Task: estimate the TASK on r2SCAN geometries result for GaAlAs2 (P-4m2) with Si on 12.5% of the Al sites (1.4×10²¹ cm⁻³) (ordered alloy, periodic array of neutral dopants, at the undoped r2SCAN lattice, no spin-orbit coupling) (remark: not checked against measurements; the sampled k-points may miss some valleys).
Answer: E$_{F}$ − E$_{CBM}$ 0.543 eV

Q: What does HSE06 on r2SCAN geometries give for Zn2SnO4 (P4122) with Ga on 6.25% of the Zn sites (1.5×10²¹ cm⁻³) (periodic array of neutral dopants, site beside 6 O, at the undoped r2SCAN lattice, site symmetry 2, no spin-orbit coupling) (remark: not checked against measurements; another form is close in energy, and other methods may prefer it)?
A: The E$_{F}$ − E$_{CBM}$ is 1.436 eV.

Q: What does HSE06 on r2SCAN geometries give for InN in the P63mc structure containing 8.9×10²⁰ silicon impurities per cubic centimeter on 2.78% of the indium lattice positions (periodic array of neutral dopants, at the undoped r2SCAN lattice, no spin-orbit coupling) (remark: not checked against measurements)?
A: The E$_{F}$ − E$_{CBM}$ is 1.564 eV.

Task: estimate the TASK on r2SCAN geometries result for 3C-SiC:S (F-43m, [S] = 1.5×10²¹ cm⁻³, 3.12% of C sites) (periodic array of neutral dopants, at the undoped r2SCAN lattice, no spin-orbit coupling) (remark: not checked against measurements).
Answer: Fermi level referenced to the CBM in the charged, jellium-compensated undoped cell with as many conduction electrons 1.041 eV

Task: estimate the HSE06 on r2SCAN geometries result for cubic BN (F-43m) with Se at 3.12% of the N positions and a dopant density of 2.7 × 10²¹ /cm³ (periodic array of neutral dopants, at the undoped r2SCAN lattice, no spin-orbit coupling) (remark: not checked against measurements).
Answer: E$_{F}$ − E$_{C}$ (rigid-band approximation, undoped host at the same electron concentration) 0.762 eV and Fermi-level density of states N(E$_{F}$) for the same number of electrons in rigid host bands 5.7e+21 per eV per cm³

Q: What does TASK on r2SCAN geometries give for Se-substituted In$_{2}$O$_{3}$ (Ia-3, 3.12% of In atoms replaced, dopant density 9.5×10²⁰ cm⁻³) (periodic array of neutral dopants, site beside 6 O, at the undoped r2SCAN lattice, site symmetry 1, no spin-orbit coupling) (remark: not checked against measurements; another form is close in energy, and other methods may prefer it)?
A: The E$_{F}$ − E$_{CBM}$ is 0.990 eV.

Task: estimate the HSE06 on r2SCAN geometries result for fluorine-doped rutile GeO$_{2}$ (P42/mnm), 2.08% O-site substitution, 1.5×10²¹ cm⁻³ (periodic array of neutral dopants, at the undoped r2SCAN lattice, no spin-orbit coupling) (remark: not checked against measurements).
Answer: Fermi level referenced to the CBM in the charged, jellium-compensated undoped cell with as many conduction electrons 1.353 eV

Task: estimate the HSE06 on r2SCAN geometries result for diamond (Fd-3m) with As on 1.56% of the C sites (2.8×10²¹ cm⁻³) (periodic array of neutral dopants, at the undoped r2SCAN lattice, no spin-orbit coupling) (remark: not checked against measurements; the Fermi level is uncertain).
Answer: E$_{F}$ − E$_{CBM}$ 0.419 eV

Task: estimate the r²SCAN result for GaN (P63mc) with Cl on 2.78% of the N sites (1.2×10²¹ cm⁻³) (periodic array of neutral dopants, at the undoped r2SCAN lattice, no spin-orbit coupling) (remark: not checked against measurements).
Answer: Fermi level referenced to the CBM in the charged, jellium-compensated undoped cell with as many conduction electrons 1.808 eV

Task: estimate the r²SCAN result for InN (P63mc) with Se on 6.25% of the N sites (2.0×10²¹ cm⁻³) (periodic array of neutral dopants, at the undoped r2SCAN lattice, no spin-orbit coupling) (remark: not checked against measurements).
Answer: Fermi level referenced to the CBM in the charged, jellium-compensated undoped cell with as many conduction electrons 2.067 eV

Task: estimate the LAK on r2SCAN geometries result for α-Ga$_{2}$O$_{3}$ (R-3c) with F/(F+O) = 2.08% (1.3×10²¹ cm⁻³) (periodic array of neutral dopants, at the undoped r2SCAN lattice, no spin-orbit coupling) (remark: not checked against measurements).
Answer: Fermi level referenced to the CBM in the charged, jellium-compensated undoped cell with as many conduction electrons 1.261 eV

Q: What does HSE06 on r2SCAN+rVV10 geometries give for 2H-WSe2 (P63/mmc) with Br on 6.25% of the Se sites (2.0×10²¹ cm⁻³) (bulk layered crystal, periodic array of neutral dopants, at the undoped r2SCAN+rVV10 lattice, no spin-orbit coupling) (remark: not checked against measurements)?
A: The E$_{F}$ − E$_{C}$ (rigid-band approximation, undoped host at the same electron concentration) is 0.310 eV and the Fermi-level density of states N(E$_{F}$) for the same number of electrons in rigid host bands is 1.4e+22 per eV per cm³.

Task: estimate the HSE06 on r2SCAN geometries result for anatase TiO2 (I41/amd) with H on 3.12% of the O sites (1.8×10²¹ cm⁻³) (periodic array of neutral dopants, at the undoped r2SCAN lattice, no spin-orbit coupling) (remark: not checked against measurements; the Fermi level is uncertain).
Answer: E$_{F}$ − E$_{CBM}$ 0.511 eV

Q: What does r2SCAN on r2SCAN+rVV10 geometries give for 2H-stacked MoS$_{2}$ (P63/mmc) in which rhenium substitutes for 3.12% of the molybdenum atoms (impurity density 5.8×10²⁰ cm⁻³) (bulk layered crystal, periodic array of neutral dopants, at the undoped r2SCAN+rVV10 lattice, no spin-orbit coupling) (remark: not checked against measurements; the sampled k-points may miss some valleys)?
A: The Fermi level referenced to the CBM in the charged, jellium-compensated undoped cell with as many conduction electrons is 0.092 eV.

Task: estimate the r²SCAN result for GaAlAs$_{2}$ (space group P-4m2) in which Si replaces 3.12% of the Ga atoms (3.4×10²⁰ cm⁻³) (ordered alloy, periodic array of neutral dopants, at the undoped r2SCAN lattice, no spin-orbit coupling) (remark: not checked against measurements).
Answer: E$_{F}$ − E$_{C}$ (rigid-band approximation, undoped host at the same electron concentration) 0.357 eV and Fermi-level density of states N(E$_{F}$) for the same number of electrons in rigid host bands 3.3e+21 per eV per cm³

Task: estimate the TASK on r2SCAN geometries result for Zn$_{2}$SnO$_{4}$ (P$_{4122}$) with Mo at 1.5×10²¹ cm⁻³ on 6.25% of Zn sites (periodic array of neutral dopants, site beside 6 O, at the undoped r2SCAN lattice, no spin-orbit coupling) (remark: not checked against measurements).
Answer: Fermi level referenced to the CBM in the charged, jellium-compensated undoped cell with as many conduction electrons 1.301 eV

Task: estimate the LAK on r2SCAN geometries result for germanium-doped AlP (F-43m) with a dopant concentration of 3.8×10²⁰ atoms/cm³ (1.56% of the aluminum replaced) (periodic array of neutral dopants, at the undoped r2SCAN lattice, no spin-orbit coupling) (remark: not checked against measurements; dopant states pin the Fermi level, so the carrier count is an estimate).
Answer: E$_{F}$ − E$_{CBM}$ 0.107 eV

Task: estimate the TASK on r2SCAN geometries result for silicon-doped BP (F-43m) with a dopant concentration of 6.7×10²⁰ atoms/cm³ (1.56% of the boron replaced) (periodic array of neutral dopants, at the undoped r2SCAN lattice, no spin-orbit coupling) (remark: not checked against measurements).
Answer: Fermi level referenced to the CBM in the charged, jellium-compensated undoped cell with as many conduction electrons 0.199 eV

Q: What does LAK on r2SCAN geometries give for InAlP2 (P-4m2) with S on 3.12% of the P sites (6.8×10²⁰ cm⁻³) (ordered alloy, periodic array of neutral dopants, at the undoped r2SCAN lattice, no spin-orbit coupling) (remark: not checked against measurements; the sampled k-points may miss some valleys)?
A: The Fermi level referenced to the CBM in the charged, jellium-compensated undoped cell with as many conduction electrons is 0.247 eV.

Task: estimate the LAK on r2SCAN geometries result for cubic ZnS (F-43m) doped with Br on 3.12% of the S sites (8.0×10²⁰ cm⁻³) (periodic array of neutral dopants, at the undoped r2SCAN lattice, no spin-orbit coupling) (remark: not checked against measurements).
Answer: E$_{F}$ − E$_{C}$ (rigid-band approximation, undoped host at the same electron concentration) 0.923 eV and Fermi-level density of states N(E$_{F}$) for the same number of electrons in rigid host bands 3.3e+21 per eV per cm³

Task: estimate the r²SCAN result for orthorhombic Pmc2₁ MgZnO$_{2}$ with H at 1.3×10²¹ cm⁻³ on 3.12% of O sites (ordered alloy, periodic array of neutral dopants, site beside 2 Mg and 2 Zn, at the undoped r2SCAN lattice, site symmetry m, no spin-orbit coupling) (remark: not checked against measurements; another form is close in energy, and other methods may prefer it).
Answer: E$_{F}$ − E$_{C}$ (rigid-band approximation, undoped host at the same electron concentration) 1.096 eV and Fermi-level density of states N(E$_{F}$) for the same number of electrons in rigid host bands 2.3e+21 per eV per cm³

Q: What does r²SCAN give for BP:Si (F-43m, [Si] = 2.7×10²¹ cm⁻³, 6.25% of the B sublattice) (periodic array of neutral dopants, at the undoped r2SCAN lattice, no spin-orbit coupling) (remark: not checked against measurements)?
A: The E$_{F}$ − E$_{C}$ (rigid-band approximation, undoped host at the same electron concentration) is 0.468 eV and the Fermi-level density of states N(E$_{F}$) for the same number of electrons in rigid host bands is 9.4e+21 per eV per cm³.

Q: What does r²SCAN give for β-Ga$_{2}$O$_{3}$ (space group C2/m) doped with 6.3×10²⁰ cm⁻³ Nb substituting for 1.67% of the Ga (periodic array of neutral dopants, site beside 6 O, at the undoped r2SCAN lattice, site symmetry m, no spin-orbit coupling) (remark: not checked against measurements; the band is ill-defined, so it's taken as rigid; dopant states pin the Fermi level, so the carrier count is an estimate)?
A: The E$_{F}$ − E$_{CBM}$ is 0.761 eV.

Task: estimate the LAK on r2SCAN geometries result for selenium-doped InSb (F-43m) with a dopant concentration of 9.0×10²⁰ atoms/cm³ (6.25% of the antimony replaced) (periodic array of neutral dopants, at the undoped r2SCAN+rVV10 lattice, no spin-orbit coupling) (remark: not checked against measurements; the sampled k-points may miss some valleys).
Answer: Fermi level referenced to the CBM in the charged, jellium-compensated undoped cell with as many conduction electrons 0.996 eV